- orthorhombic CaTiN₂ (space group Pmmn): an optimally tuned hybrid (PBE-based) min. direct gap minus Eg (optimally tuned hybrid DFT) 0.00 eV, optimally tuned short-range exact-exchange fraction 16.7 %, mean-square spread of the Wannier orbital chosen for optimal tuning 1.76 Å²
- CaSO4 (space group I41/amd): an optimally tuned hybrid (PBE-based) min. direct gap minus Eg (optimally tuned hybrid DFT) 0.00 eV, optimally tuned short-range exact-exchange fraction 41.3 %, mean-square spread of the Wannier orbital chosen for optimal tuning 3.00 Å²
- tetragonal boron thiophosphate (BPS₄) (space group I4̄): an optimally tuned hybrid (PBE-based) min. direct gap minus Eg (optimally tuned hybrid DFT) 0.00 eV, optimally tuned short-range exact-exchange fraction 27.9 %, mean-square spread of the Wannier orbital chosen for optimal tuning 2.08 Å²
- CaCO3 (space group P212121): an optimally tuned hybrid (PBE-based) min. direct gap minus Eg (optimally tuned hybrid DFT) 0.00 eV, optimally tuned short-range exact-exchange fraction 44.4 %, mean-square spread of the Wannier orbital chosen for optimal tuning 3.11 Å²